First-principles data

According to AM05, CdZn4O5 in I-4m2 (remark: doubtful) has a reciprocal of the direction-averaged inverse hole effective mass of 0.322 mₑ.